Computed values

With GGA-PBE, we obtain for a GeSiO4(100) slab (P21, no. 4) (film thickness 13.2 Å) a surface energy per unit area of 1.4 J m-2. Calculations on a NiPdGe(001) slab (P4/nmm, no. 129) (film thickness 6.2 Å) with GGA-PBEsol yield a surface energy per unit area of 1.3 J m-2. With WC, we obtain for a rock-salt titanium mononitride(110) slab (film thickness 6.0 Å) (remark: doubtful: it includes the strain energy of another functional's geometry) a surface energy per unit area of 3.0 J m-2. Calculations on a Sc2CS(11-20) slab (P3m1, no. 156) (film thickness 5.6 Å) with GGA-PBEsol yield a surface energy per unit area of 1.0 J m-2. With PET-OMAD-S (machine-learned potential), we obtain for a cubic cadmium(II) fluoride(111) slab (film thickness 15.6 Å) a surface energy per unit area of 0.4 J m-2. Calculations on a MnCo(10-10) slab (R-3m, no. 166) (film thickness 4.9 Å) with GGA-PBEsol (remark: doubtful) yield a surface energy per unit area of 3.5 J m-2. Calculations on the (001) surface of Ag (Fm-3m) (16.0 Å film) with GGA-PBEsol (remark: doubtful: it includes the strain energy of another functional's geometry) yield a surface energy per unit area of 1.1 J m-2. Experiment gives Ag (Fm-3m) a mean surface energy of 1.14 J/m². With PET-MAD-S 1.6 (machine-learned potential), we obtain for a γ-lithium aluminum oxide(001) slab (film thickness 11.0 Å) a surface energy per unit area of 1.8 J m-2. Calculations on the (11-20) surface of CaZnO2 (R-3m) (6.4 Å film) with r2SCAN meta-GGA yield a surface energy per unit area of 1.3 J m-2. Calculations on a CrTi2Si6(001) slab (C222, no. 21) (film thickness 6.4 Å) with GGA-PBE (remark: doubtful) yield a surface energy per unit area of 1.8 J m-2. Calculations on the (110) surface of rock-salt CaS (Fm-3m) (10.0 Å film) with WC (remark: doubtful: it includes the strain energy of another functional's geometry) yield a surface energy per unit area of 1.0 J m-2. Calculations on the (110) surface of SiSe2 (I-42d) (8.5 Å film) with PET-MAD-S 1.6 (machine-learned potential) yield a surface energy per unit area of 0.5 J m-2. Calculations on a hafnium titanate(110) slab (C2/m, no. 12) (film thickness 10.9 Å) with PBE+U (remark: doubtful: it includes the strain energy of another functional's geometry) yield a surface energy per unit area of 0.7 J m-2. With PET-OMAD-S (machine-learned potential), we obtain for a L10 CuAu(110) slab (film thickness 6.1 Å) a surface energy per unit area of 1.4 J m-2. With GGA-PBE, we obtain for a NiPdSi2(001) slab (P21/m, no. 11) (film thickness 11.7 Å) a surface energy per unit area of 1.7 J m-2. Calculations on a PbBaSO6(110) slab (F-43m, no. 216) (film thickness 8.8 Å) with optB86b-vdW (remark: doubtful: it includes the strain energy of another functional's geometry) yield a surface energy per unit area of 0.6 J m-2.